Simulation summary

## reaction Rh(acac)(CO)2* → Rh(CO)2* + acac* on Rh(111) precovered with 3.8 NH per nm², 1.57 nm² cell, acac: acetylacetonate
rev-vdW-DF2 results
transition-state Rh–O bond length for the bond being broken: 2.67 Å
abs(ν_imag) at the TS, rigid slab: 50 cm-1
net adsorbate charge at the transition state from Bader analysis: -0.72 e
zero-point energy contribution to the forward activation barrier: -0.06 eV

## reaction Rh(acac)(CO)2* + H* → Rh(CO)2* + Hacac* on Al/Rh-terminated RhAl(110), Hacac: acetylacetone (enol), acac: acetylacetonate
rev-vdW-DF2 results
remark: the saddle is only one stage's, and another may be higher; DFT didn't follow the whole path
transition-state Rh–O bond length for the bond being broken: 2.86 Å
O···H distance in the TS geometry (bond making): 1.03 Å
abs(ν_imag) at the TS, rigid slab: 35 cm-1
net adsorbate charge at the transition state from Bader analysis: -0.87 e
zero-point energy contribution to the forward activation barrier: 0.14 eV